DFT results

The reaction [C2H6N]* + Ru(EtCp)2 → EtCp* + [C2H6N]Ru(EtCp) (Ru(EtCp)2 = bis(ethylcyclopentadienyl)ruthenium) at a full inhibitor layer of bis(dimethylamino)dimethylsilane (bound by SiMe2(NMe2)2 → SiC4H12N* + C2H6N*; 1.1 per nm²) on pristine (100) surface of TiN (surface cell area 1.78 nm², p = 10 Pa) was studied in transition-state theory on optB88-vdW//r2SCAN+rVV10 (remark: not checked against measurements; from a constrained structure, not a true saddle; the final products' energy is unknown; with estimated vibrations), where its log10 of the net rate per site in s⁻¹, ignoring competing reactions (150 °C) equals -38.4, its log10 of the net rate per site in s⁻¹, ignoring competing reactions (250 °C) equals -31.3 and its log10 of the net rate per site in s⁻¹, ignoring competing reactions (350 °C) equals -26.4.

Within transition-state theory on HSE06-D3(BJ)//r2SCAN+rVV10, the reaction Mo(C6H6)* + H2 → Mo(H2)* + C6H6 (with the co-reactant's H-H bond parted) on amorphous Si3N4 with 4.3 NH2 and 4.3 NH per nm², carrying the product of Mo(C6H6)2 → Mo(C6H6)* + C6H6 (surface cell area 1.16 nm², p = 10 Pa) (remark: not checked against measurements; a higher saddle may lie on the way; a lower path may exist; a structure isn't fully relaxed; includes a rearrangement of the surface; its edge-sharing tetrahedra may be unusually reactive; its electronic state is in doubt; one patch of a glass that a learned potential made; the adsorbed molecule has a nearly broken bond; the adsorbed product is no minimum; the precursor's own reaction is doubtful; the products lie above the transition state; the saddle may be that of another motion; the slab has a lower form; with estimated vibrations) is found to have a log10 of the net rate per site in s⁻¹, ignoring competing reactions (150 °C) of -21.8, a log10 of the net rate per site in s⁻¹, ignoring competing reactions (250 °C) of -17.1, a log10 of the net rate per site in s⁻¹, ignoring competing reactions (350 °C) of -14.0 and a log10 of the net rate per site in s⁻¹, ignoring competing reactions (450 °C) of -11.8.

Within transition-state theory on r2SCAN+rVV10, the reaction Ru(EtCp)2 → C14H17Ru* + H* (by C-H scission; Ru(EtCp)2 = bis(ethylcyclopentadienyl)ruthenium) at a full inhibitor layer of benzenethiol (bound by PhSH → C6H5* + S* + ½ H2; 1.9 per nm²), less one molecule per cell, on bare ruthenium(0001) (surface cell area 1.57 nm², p = 10 Pa) (remark: not checked against measurements; an unconfirmed saddle; assumes that the H is carried off; no path to this product was searched; the inhibitors move aside, over an unknown barrier; with estimated vibrations) is found to have a log10 of the net rate per site in s⁻¹, ignoring competing reactions (150 °C) of -0.9, a log10 of the net rate per site in s⁻¹, ignoring competing reactions (250 °C) of 1.7 and a log10 of the net rate per site in s⁻¹, ignoring competing reactions (350 °C) of 3.4.

Within transition-state theory on r2SCAN+rVV10, the reaction Hhfac → hfac* + H* (by O-H scission, opening one of the surface's Si-O bonds; Hhfac = hexafluoroacetylacetone (enol)) on methylated a-SiO$_{2}$ representing SiOCH, with surface densities of 2.8 nm⁻² for Si-CH$_{3}$ and 1.4 nm⁻² for OH (surface cell area 1.45 nm², p = 10 Pa) (remark: this method missed its lab check on sticking probabilities; one patch of a glass that a learned potential made; the product can fall back, so it assumes a further step that takes 1 s; the slab may have a lower form; with estimated vibrations) is found to have a log10 of the net rate per site in s⁻¹, ignoring competing reactions (150 °C) of -17.2, a log10 of the net rate per site in s⁻¹, ignoring competing reactions (250 °C) of -16.7, a log10 of the net rate per site in s⁻¹, ignoring competing reactions (350 °C) of -16.4 and a log10 of the net rate per site in s⁻¹, ignoring competing reactions (450 °C) of -16.1.

Within transition-state theory on r2SCAN+rVV10, the reaction O-H* + Hf(NMe2)4 → O-Hf(NMe2)3* + HNMe2 (Hf(NMe2)4 = tetrakis(dimethylamido)hafnium) at a full inhibitor layer of benzenethiol (bound by PhSH + OH* → C6H5S* + H2O; 4.2 per nm²), less one molecule per cell, on amorphous HfO$_{2}$ surface bearing 6.7 OH groups per nm² (surface cell area 1.19 nm², p = 10 Pa) (remark: not checked against measurements; a surface atom is drawn up, over an unknown barrier; from a constrained structure, not a true saddle; one patch of a glass that a learned potential made; the separated products may be too high; with estimated vibrations) is found to have a log10 of the net rate per site in s⁻¹, ignoring competing reactions (150 °C) of -13.8, a log10 of the net rate per site in s⁻¹, ignoring competing reactions (250 °C) of -12.2 and a log10 of the net rate per site in s⁻¹, ignoring competing reactions (350 °C) of -11.1.

The reaction O-H* + Ru(EtCp)2 → O-Ru(EtCp)* + EtCpH (Ru(EtCp)2 = bis(ethylcyclopentadienyl)ruthenium) on amorphous Si$_{2}$N$_{2}$O with surface coverages of 1.7 nm⁻² for NH$_{2}$, 3.4 nm⁻² for OH and 3.4 nm⁻² for NH (surface cell area 1.18 nm², p = 10 Pa) was studied in transition-state theory on rev-vdW-DF2//r2SCAN+rVV10 (remark: this method missed its lab check on sticking probabilities; its edge-sharing tetrahedra may be unusually reactive; one patch of a glass that a learned potential made; the slab has a lower form), where its log10 of the net rate per site in s⁻¹, ignoring competing reactions (150 °C) equals -19.7, its log10 of the net rate per site in s⁻¹, ignoring competing reactions (250 °C) equals -15.1, its log10 of the net rate per site in s⁻¹, ignoring competing reactions (350 °C) equals -12.0 and its log10 of the net rate per site in s⁻¹, ignoring competing reactions (450 °C) equals -10.0.

The reaction [C5H7O2]* + Ru(EtCp)2 → EtCp* + [C5H7O2]Ru(EtCp)* (Ru(EtCp)2 = bis(ethylcyclopentadienyl)ruthenium) at a full inhibitor layer of acetylacetone (enol) (bound by Hacac + OH* → C5H7O2* + H2O; 3.6 per nm²) on amorphous Al$_{2}$O$_{3}$ surface bearing 7.2 OH groups per nm² (surface cell area 1.11 nm², p = 10 Pa) was studied in transition-state theory on optB88-vdW//r2SCAN+rVV10 (remark: not checked against measurements; a surface atom is drawn up, over an unknown barrier; crowded by its periodic images; from a constrained structure, not a true saddle; one patch of a glass that a learned potential made; the final products' energy is unknown; the slab has a lower form; with estimated vibrations), where its log10 of the net rate per site in s⁻¹, ignoring competing reactions (150 °C) equals -39.6, its log10 of the net rate per site in s⁻¹, ignoring competing reactions (250 °C) equals -32.5 and its log10 of the net rate per site in s⁻¹, ignoring competing reactions (350 °C) equals -27.7.

Within transition-state theory on r2SCAN+rVV10, the reaction Ru(EtCp)2 → Ru(EtCp)* + EtCp* (Ru(EtCp)2 = bis(ethylcyclopentadienyl)ruthenium) at a full inhibitor layer of acetylacetone (enol) (bound by Hacac → C5H7O2* + ½ H2; 2.7 per nm²) on bare tungsten(110) (surface cell area 1.48 nm², p = 10 Pa) (remark: not checked against measurements; a structure isn't fully relaxed; from a constrained structure, not a true saddle; the final products' energy is unknown; the inhibitors move aside, over an unknown barrier; with estimated vibrations) is found to have a log10 of the net rate per site in s⁻¹, ignoring competing reactions (150 °C) of -53.4, a log10 of the net rate per site in s⁻¹, ignoring competing reactions (250 °C) of -43.5 and a log10 of the net rate per site in s⁻¹, ignoring competing reactions (350 °C) of -36.8.

The reaction SiH2(NEt2)2 → SiH(NEt2)2* + H* (SiH2(NEt2)2 = bis(diethylamino)silane) at a full inhibitor layer of butanethiol (bound by BuSH → C4H9S* + ½ H2; 5.9 per nm²) on bare Mo(110) (1.54 nm² cell, gas at 10 Pa) was studied in transition-state theory on optB88-vdW//r2SCAN+rVV10 (remark: not checked against measurements; a surface atom is drawn up, over an unknown barrier; from a constrained structure, not a true saddle; the final products' energy is unknown; with estimated vibrations), where its log10 of the net rate per site in s⁻¹, ignoring competing reactions (150 °C) equals -70.5, its log10 of the net rate per site in s⁻¹, ignoring competing reactions (250 °C) equals -57.7 and its log10 of the net rate per site in s⁻¹, ignoring competing reactions (350 °C) equals -48.9.

Within transition-state theory on optB88-vdW//r2SCAN+rVV10, the reaction O-H* + TiCl4 → O-TiCl3* + HCl at a full inhibitor layer of butanethiol (bound by BuSH + OH* → C4H9S* + H2O; 2.7 per nm²), less one molecule per cell, on amorphous TiO2 with 4.1 OH per nm² (1.46 nm² cell, gas at 10 Pa) (remark: not checked against measurements; a higher saddle may lie on the way; an unconfirmed saddle; one patch of a glass that a learned potential made; with estimated vibrations) is found to have a log10 of the net rate per site in s⁻¹, ignoring competing reactions (150 °C) of 3.4, a log10 of the net rate per site in s⁻¹, ignoring competing reactions (250 °C) of 4.2 and a log10 of the net rate per site in s⁻¹, ignoring competing reactions (350 °C) of 4.2.

Within transition-state theory on rev-vdW-DF2//r2SCAN+rVV10, the reaction Ru(EtCp)2 → C14H17Ru* + H* (by C-H scission; Ru(EtCp)2 = bis(ethylcyclopentadienyl)ruthenium) at a full inhibitor layer of methanethiol (bound by MeSH → CH3S* + ½ H2; 6.1 per nm²), less one molecule per cell, on bare copper(111) (surface cell area 1.48 nm², p = 10 Pa) (remark: not checked against measurements; an unconfirmed saddle; assumes that the H is carried off; the inhibitors move aside, over an unknown barrier; with estimated vibrations) is found to have a log10 of the net rate per site in s⁻¹, ignoring competing reactions (150 °C) of -13.7, a log10 of the net rate per site in s⁻¹, ignoring competing reactions (250 °C) of -11.2 and a log10 of the net rate per site in s⁻¹, ignoring competing reactions (350 °C) of -9.5.